At the r²SCAN level, the P_Si–C_N pair in beta-Si₃N₄ (charge 0, on the N site with 3 Si at 1.73 to 1.74 Å, atom: N with 1 P at 1.69 Å and 2 Si at 1.76 to 1.78 Å, 1.7 Å from the defect) shows a Bader charge of N (ground state) of -2.24 e and a change in the Bader charge of N (from the perfect crystal) of 0.07 e.